Calculated properties

Al [Fm-3m], free-standing 0.76 nm diameter [110] nanowire, 8 atoms per repeat; r²SCAN (remark: not checked against measurements); formation energy per atom relative to the parent bulk crystal at 0 K: 0.588 eV per atom; excess energy per unit nominal surface area at 0 K: 1.12 J/m2